First-principles data

Task: estimate the HSE result for amorphous InGaZnO4 containing an H_i defect (mean over 3 sites with 2 In around the hydroxyl's O) (remark: a learned potential made the glass; not checked against measurements).
Answer: lowest single-hop barrier for proton transfer to another O, charge +1 0.78 eV